Computed values

Task: estimate the r²SCAN result for CuCa2F8(20-1) surface (space group No. 12) (F-terminated, with F and Ca beneath) (remark: The electron affinity lies outside the usual range, so it may be wrong).
Answer: surface energy 0.34 J/m2

Q: What does r²SCAN give for Al2NiSc(010) surface (space group No. 63) (Sc-terminated, with 2 Al beneath)?
A: The surface energy is 1.64 J/m2.

Q: What does r2SCAN+U give for WV2O6(100) surface (space group No. 136) (terminated by 3 O, with V2W beneath)?
A: The surface energy is 1.25 J/m2.

Task: estimate the r²SCAN result for the (001) surface of SrTm2O4 (space group Pnma) (ending in O over O and Sr).
Answer: surface energy 1.15 J/m2

Task: estimate the r2SCAN+U result for CrIn3F6(01-12) surface (space group No. 148) (In-terminated, with F beneath).
Answer: surface energy 0.15 J/m2

Q: What does r²SCAN give for ZnMg2SeS2(010) surface (space group No. 36) (ZnMg2SeS2-terminated, with ZnMg2SeS2 beneath)?
A: The surface energy is 0.55 J/m2.

Task: estimate the r²SCAN result for VNaSe2(01-12) surface (space group No. 166) (Se-terminated, with NaV beneath).
Answer: surface energy 0.59 J/m2

Q: What does r²SCAN give for the (100) surface of NaTi5Se8 (space group C2/m) (ending in Se over Ti)?
A: The surface energy is 0.66 J/m2.

Q: What does r²SCAN give for MgDy2Ge2(100) surface (space group No. 127) (terminated by a half-occupied layer of Mg, with Ge beneath)?
A: The surface energy is 1.30 J/m2.

Task: estimate the r2SCAN+rVV10 result for CdOHCl(10-10) surface (space group No. 186) (terminated by a half-occupied layer of O2H2, with CdCl beneath).
Answer: surface energy 0.51 J/m2

Task: estimate the r2SCAN+rVV10 result for the (101) surface of Ba2Bi3 (space group Immm) (ending in half a plane of Bi over Ba).
Answer: surface energy 0.54 J/m2

Task: estimate the r²SCAN result for the (0001) surface of Pd6Te (space group R-3m) (ending in half a plane of Te over Pd).
Answer: surface energy 1.00 J/m2

Q: What does r²SCAN give for In2RuLi(100) surface (space group No. 225) (terminated by a half-occupied layer of In, with LiRu beneath)?
A: The surface energy is 1.25 J/m2.

Q: What does r²SCAN give for the (410) surface of SrMgSi2 (space group Pnma) (ending in Si over Si and 2 Si)?
A: The surface energy is 0.76 J/m2.

Task: estimate the r²SCAN result for β-NaFeO2-type SnMgN2(010) surface (SnMgN2-terminated, with SnMgN2, pattern: 1 of 2 that end so beneath).
Answer: surface energy 1.77 J/m2

Q: What does r²SCAN give for Ni4Co5(100) surface (space group No. 139) (Co2Ni-terminated, with CoNi2 beneath)?
A: The surface energy is 2.54 J/m2.

Task: estimate the r2SCAN+U result for Al2NiO4(110) surface (space group No. 91) (terminated by a half-occupied layer of Al, with Ni2Al2O6 beneath).
Answer: surface energy 1.51 J/m2

Q: What does r2SCAN+rVV10 give for the (10-1) surface of Pb6Se5 (space group C2/m) (ending in Pb6Se5 over Pb6Se5)?
A: The surface energy is 0.28 J/m2.

Task: estimate the r²SCAN result for ScGeO(100) surface (space group No. 129) (ScGeO-terminated, with ScGeO beneath).
Answer: surface energy 1.11 J/m2

Q: What does r²SCAN give for hexagonal FeGe(0001) surface (space group No. 191) (terminated by a half-occupied layer of Ge, with Fe3Ge beneath)?
A: The surface energy is 1.19 J/m2.

Task: estimate the r2SCAN+rVV10 result for Ca5GeSe6(10-1) surface (space group No. 12) (Ca5GeSe6-terminated, with Ca5GeSe6 beneath).
Answer: surface energy 0.52 J/m2

Task: estimate the r²SCAN result for the (100) surface of Au2HfIn (space group Fm-3m) (ending in half a plane of Au over HfIn).
Answer: surface energy 1.24 J/m2

Task: estimate the r²SCAN result for ReCsO4(011) surface (space group No. 62) (Cs-terminated, with O beneath).
Answer: surface energy 0.17 J/m2

Q: What does r²SCAN give for Y4GeO8(010) surface (space group No. 62) (O-terminated, with O, Y and Y2GeO4 beneath)?
A: The surface energy is 1.32 J/m2.

Q: What does r²SCAN give for ZnGeAsP(011) surface (space group No. 24) (terminated by a half-occupied layer of As, with Zn beneath)?
A: The surface energy is 0.91 J/m2.

Task: estimate the r²SCAN result for LiIO4(10-1) surface (space group No. 14) (terminated by a half-occupied layer of O, with a half-occupied layer of O, O, O, I, 2 Li, I, O, O, 2 O, 2 O and O beneath).
Answer: surface energy 0.26 J/m2

Task: estimate the r²SCAN result for V6C2N(0001) surface (space group No. 162) (terminated by a half-occupied layer of N, with 3 V beneath).
Answer: surface energy 3.44 J/m2

Q: What does r²SCAN give for Al2S3(0001) surface (space group No. 167) (Al-terminated, with 3 S beneath)?
A: The surface energy is 0.31 J/m2.

Task: estimate the r²SCAN result for PtYSi(101) surface (space group No. 62) (Y2PtSi-terminated, with Pt beneath).
Answer: surface energy 1.24 J/m2

Q: What does r2SCAN+rVV10 give for β-TeO2(100) surface (space group No. 61) (Te-terminated, with O beneath)?
A: The surface energy is 0.55 J/m2.

Task: estimate the r²SCAN result for perovskite TaSrO2N(101) surface (space group No. 140) (terminated by a half-occupied layer of SrN, with O beneath).
Answer: surface energy 1.55 J/m2

Task: estimate the r²SCAN result for double perovskite MoCaSr2O6(10-1) surface (O-terminated, with O and O beneath).
Answer: surface energy 1.08 J/m2